First-principles data

ordered MoS₀.₅Se₁.₅ (space group No. 8) by GFN1-xTB (tight binding) (remark: doubtful: it relaxed to a cell whose proportions differ from the given one's by over 8%) -> relative energy E_rel (reference: P21/m ordering) 5.299 meV/atom
SbAsTe3 (space group Pm), Pm order with 67% unlike pairs by PET-OMat-S+D3(BJ) (machine-learned potential) -> relative energy E_rel (reference: P21/m ordering) 6.143 meV/atom
AgNCO (space group No. 6), Pm order with 100% unlike pairs by rVV10 -> relative energy E_rel (reference: P21/m ordering) 62.35 meV/atom
SnCdSTe (space group No. 6) by PET-OMat-S (machine-learned potential) -> relative energy E_rel (reference: P21/m ordering) -2.539 meV/atom
TeAsI (space group Pm), Pm order with 67% unlike pairs by MS1 (remark: doubtful: it includes the strain energy of another functional's geometry) -> relative energy E_rel (reference: P21/m ordering) 170.9 meV/atom
AgAuS (space group P1), P1 order with 62% unlike pairs by rev-vdW-DF2 (remark: doubtful: the cells may differ in a second way, such as a distortion that only some of them made, so their differences needn't come from the stated change) -> relative energy E_rel (reference: P21/m ordering) -13.42 meV/atom
BiScS₃ (space group No. 2), P-1 order with 58% unlike pairs by PET-OMat-S (machine-learned potential) -> relative energy E_rel (reference: P21/m ordering) 14.49 meV/atom
SbSeCl (space group No. 8) by DFT-LDA (remark: doubtful: it includes the strain energy of another functional's geometry) -> relative energy E_rel (reference: P21/m ordering) -3.617 meV/atom